Q: What does HSE06 hybrid DFT give for AlNbF8 in No. 38?
A: The theoretical band gap is 6.36 eV.